Calculated properties

Q: What does BEEF-vdW give for Hf2Pd2LiAg (No. 38)?
A: The average volume per atom is 17.7 Å³/atom.

Q: What does SOGGA11 give for potassium auride (No. 63)?
A: The average volume per atom is 41.2 Å³/atom.

Task: estimate the GGA-PBEsol result for AgCuCdGeSe4 (I-4).
Answer: elastic constant C44 26.87 GPa, VRH Poisson's ratio 0.359, polycrystalline P-wave velocity 3.869 km s⁻¹, aggregate shear-wave velocity VS 1.816 km s⁻¹ and Debye temperature derived from elastic moduli 210.7 K

Q: What does r²SCAN give for CsCl-type CsI (Pm-3m)?
A: The bulk modulus is 12 GPa.
Experiment gives it a bulk modulus of 12.6 GPa (CsCl type, 286 K, adiabatic, from single-crystal constants, ultrasonic pulse).